Computed values

Compound, Symmetry, Method, Vzz at the Ni nucleus [×10²¹ V/m²], EFG asymmetry (Ni), Size of the Ni NMR quadrupolar coupling CQ [MHz], Highest zero-field quadrupole resonance frequency of the Ni nuclei [MHz], Vzz at the P nucleus [×10²¹ V/m²], EFG asymmetry (P)
Ag3Ni(PO4)2, C2/m, r²SCAN+U, -0.67, 0.44, 2.63, 1.36, -0.52, 0.85